Computed values

amorphous InGaZnO4 (cooled at 3 K/ps), Zn atom (bonded to 3 O; to 4 O without the defect; 1.93 Å from the defect) at an O vacancy (charge 0; the missing O was bonded to 1 Ga and 2 Zn; nearest metals Zn at 1.5 Å, Ga at 1.7 Å, Zn at 1.9 Å, Zn at 3.2 Å and Zn at 3.5 Å) by HSE06 on r²SCAN geometries (remark: such values missed their lab check; a learned potential made the glass) → quadrupole coupling C_Q of ⁶⁷Zn -40.4 MHz
amorphous oxide with a metal composition of In:Ga:Zn = 1:1:2, Zn atom (bonded to 4 O at 1.88 to 2.03 Å), melt-quench model no. 6, without defects by r2SCAN (remark: such values missed their lab check; a learned potential made the glass) → quadrupole coupling C_Q of ⁶⁷Zn -26.3 MHz, field-gradient asymmetry η 0.53
amorphous In-Ga-Zn oxide (In:Ga:Zn = 1:3:6), Zn atom (bonded to 4 O; 3.62 Å from the defect) at interstitial H (charge +1; as a hydroxyl; nearest metals Ga at 2.4 Å, Zn at 2.4 Å, Ga at 2.6 Å, In at 2.9 Å and Ga at 3.1 Å) by HSE06 on r²SCAN geometries (remark: such values missed their lab check; a learned potential made the glass) → quadrupole coupling C_Q of ⁶⁷Zn 29.8 MHz
amorphous In-Zn oxide (In:Zn = 1:3), Zn atom (bonded to 5 O at 2.01 to 2.28 Å), defect-free, quenched sample 4 by LAK on r²SCAN geometries (remark: such values missed their lab check; a learned potential made the glass; the sign means little, as η is near 1) → quadrupole coupling C_Q of ⁶⁷Zn -14.4 MHz